Calculated properties

When an O atom (bonded to 2 In and 2 Zn at 1.91 to 2.27 Å) in reduced-density amorphous InGaZnO4 (ρ = 5.53 g cm⁻³) (melt-quench model no. 4, without defects) is calculated with r2SCAN with semicore states (remark: such values missed their lab check; a learned potential made the glass), the C_Q (e²qQ/h) of ¹⁷O is 3.47 MHz.